Calculated properties

[MS-B86bl] monoclinic HfTi2CrC2N2 (Cm), superlattice period 4 + 4: density of states N(E) averaged over approximately EF ± 0.4 eV = 0.242 states/eV per atom, near-EF spin polarization = -9.97 %, maximum spin magnetic moment on a single atom = 2.297 μB
[DFT-PBEsol] chalcopyrite AlCuTe2: enthalpy of formation = -0.30 eV/atom
[DFT-r2SCAN] hexagonal In4NiCuAg2 (P-6m2), superlattice period 2 + 2: enthalpy of formation = 0.08 eV/atom
[rVV10] Co2AsTe2, two-dimensional crystal, 2L, θ = 180°, Te atop Te: density of states N(E) averaged over approximately EF ± 0.2 eV = 0.610 states/eV per atom, bilayer binding energy = 0.362 J/m2